DFT results

BN (boron nitride) (space group F-43m, #216), Y at the B position, charge state q = 0; r²SCAN + T-matrix and Boltzmann transport (remark: this method missed its lab check); κph (T = 300 K, n_def = 1 × 10¹⁷ cm⁻³) 809 W m⁻¹ K⁻¹; lattice thermal conductivity (LTC) with 1 × 10^18 defects/cm^3 at T = 300 K 773 W m⁻¹ K⁻¹; lattice heat conductivity for 1 × 10¹⁹ defects per cubic centimeter at 300 K 614 W m⁻¹ K⁻¹; lattice contribution to the thermal conductivity at 300 K with 1 × 10²⁰ defects per cm³ 266 W m⁻¹ K⁻¹; phonon thermal conductivity at 300 K and a defect density of 1 × 10²¹ cm⁻³ 64.2 W m⁻¹ K⁻¹
zinc-blende BP (space group F-43m), Co on B's site, charge +1, 1 unpaired electron, no free-carrier scattering, 1e20 defects/cm³; PBEsol (partly with r²SCAN force constants) + T-matrix and Boltzmann transport (remark: the same calculation in r2SCAN missed its lab check on dopants that give free carriers; leaves out scattering by the defect's spin or reorientation; rough, as its spin state depends on the k-points); phonon thermal conductivity at 300 K with the defect's mass mismatch but unchanged force constants 199 W m⁻¹ K⁻¹; lattice thermal conductivity κL at 300 K including only the force-constant perturbation of the defect 112 W m⁻¹ K⁻¹
4H-SiC (space group P63mc), Mn on Si's site, 4H polytype, quasi-cubic (k) Si site, charge +1, 2 unpaired electrons, no free-carrier scattering, 1e20 defects/cm³; HSE06 (partly with r²SCAN force constants) + T-matrix and Boltzmann transport (remark: the same calculation in r2SCAN missed its lab check on dopants that give free carriers; the defect's scattering is probably a little low; leaves out scattering by the defect's spin or reorientation; from a small supercell, whose images affect the defect strongly); in-plane (⊥ c) lattice thermal conductivity at 300 K 256 W m⁻¹ K⁻¹; lattice contribution to the thermal conductivity in the c direction at 300 K 223 W m⁻¹ K⁻¹
wurtzite gallium mononitride, Zr at the Ga position, +1 charge state, 1 × 10²⁰ defects per cm³, excluding scattering by free carriers, isotropic average; PBEsol (partly with r²SCAN force constants) + T-matrix and Boltzmann transport (remark: the same calculation in r2SCAN missed its lab check on dopants that give free carriers; the defect's scattering is probably a little low; from a small supercell, whose images affect the defect strongly); lattice thermal conductivity κL at 300 K for a boundary mean free path of 20 nm 17.8 W m⁻¹ K⁻¹; lattice thermal conductivity κL at 300 K for a boundary mean free path of 100 nm 43.6 W m⁻¹ K⁻¹; lattice thermal conductivity κL at 300 K for a boundary mean free path of 1000 nm 87.8 W m⁻¹ K⁻¹
ZnInGaO4 (IGZO) (space group R3m, #160), Na at the In position, ordered host, defect charge -2, defect density 1E20/cm³, carrier scattering of phonons omitted, direction-averaged; r²SCAN + T-matrix and Boltzmann transport (remark: this method missed its lab check on dopants that give free carriers; the change in the bonds probably reaches beyond the atoms calculated; the real, disordered material conducts heat much less well); phonon thermal conductivity at 300 K with the defect's mass mismatch but unchanged force constants 23.0 W m⁻¹ K⁻¹
cubic diamond (carbon), substitutional Ga, defects of charge -1, ignoring scattering from mobile carriers; PBEsol (partly with r²SCAN force constants) + T-matrix and Boltzmann transport (remark: the same calculation in r2SCAN missed its lab check on dopants that give free carriers); κph (T = 300 K, n_def = 1 × 10¹⁷ cm⁻³) 2290 W m⁻¹ K⁻¹; lattice thermal conductivity (LTC) with 1 × 10^18 defects/cm^3 at T = 300 K 2140 W m⁻¹ K⁻¹; lattice heat conductivity for 1 × 10¹⁹ defects per cubic centimeter at 300 K 1510 W m⁻¹ K⁻¹; lattice contribution to the thermal conductivity at 300 K with 1 × 10²⁰ defects per cm³ 579 W m⁻¹ K⁻¹
monoclinic gallium sesquioxide, Sb at the Ga position, q = +2 defects on Ga(oct) sites at 1E20/cm³, excl. free-carrier scattering, directional avg.; HSE06 (partly with r²SCAN force constants) + T-matrix and Boltzmann transport (remark: the same calculation in r2SCAN missed its lab check on dopants that give free carriers; the defect's scattering is probably a little low); lattice thermal conductivity κL at 300 K including only the force-constant perturbation of the defect 15.1 W m⁻¹ K⁻¹
wurtzite aluminium nitride (space group P6_3mc, #186), Zn at an interstitial site, defect charge q = 0, orientation-averaged; HSE06 (partly with r²SCAN force constants) + T-matrix and Boltzmann transport (remark: the same calculation in r2SCAN missed its lab check); κph (T = 300 K, n_def = 1 × 10¹⁷ cm⁻³) 338 W m⁻¹ K⁻¹; lattice thermal conductivity (LTC) with 1 × 10^18 defects/cm^3 at T = 300 K 325 W m⁻¹ K⁻¹; lattice heat conductivity for 1 × 10¹⁹ defects per cubic centimeter at 300 K 253 W m⁻¹ K⁻¹; lattice contribution to the thermal conductivity at 300 K with 1 × 10²⁰ defects per cm³ 112 W m⁻¹ K⁻¹; phonon thermal conductivity at 300 K and a defect density of 1 × 10²¹ cm⁻³ 35.4 W m⁻¹ K⁻¹